First-principles data

transition-state theory on rev-vdW-DF2//r²SCAN+rVV10 (no better than guessing on published processes) predicts that the initial uptake of tricarbonyl(trimethylenemethane)ruthenium after the inhibitor bis(dimethylamino)dimethylsilane (100 Pa; a layer with a one-molecule gap in each cell wherever it stays, which leaves Co(0001) and SiOCH with none) on uncovered Co(0001) compared with a SiOCH surrogate, methylated amorphous SiO$_2$ carrying 2.8 Si-bound CH$_3$ and 1.4 OH per nm² (gas-phase precursor at a pressure of 10 Pa) (remark: this method missed its lab check on sticking probabilities; first steps on ideal surfaces, not a film's selectivity; one patch of a glass that a learned potential made; the slab may have a lower form; this approach missed its lab check on selectivity; uptake on Co(0001) may be too high; uptake on SiOCH may be too low) has a log10 of the uptake rate on Co(0001) over that on SiOCH (150 °C) of 11.3.